First-principles data

Cd₃Se₂Te₄Zn₃ in Pm; PET-MAD-S 1.6 (machine-learned potential); volume: 30 Å³ per atom